The (H_i–Fe_Ga) defect complex in wurtzite GaN (charge 0, spin 2, about Cs symmetry, nucleus: Ga with 4 N at 1.92 to 1.96 Å, 3.25 Å from the atom with the most spin, mean of 2 alike) was studied in PBEsol on HSE06 geometries (remark: the isotropic part lacks core polarization), where its ⁶⁹Ga isotropic hyperfine coupling equals 21.0 MHz and its ⁶⁹Ga anisotropic hyperfine parameter b (A∥ = a + 2b) equals 1.48 MHz. Cr_Ga in β-Ga2O3 (charge +2, spin 1/2, on the Ga site with 4 O at a mean 1.84 Å, about Cs symmetry, nucleus: Ga with 4 O at 1.82 to 1.92 Å, 3.06 Å from the atom with the most spin, mean of 2 alike) was studied in PBEsol on HSE06 geometries (remark: the isotropic part lacks core polarization), where its ⁶⁹Ga isotropic hyperfine coupling equals 67.2 MHz and its ⁶⁹Ga anisotropic hyperfine parameter b (A∥ = a + 2b) equals 4.00 MHz.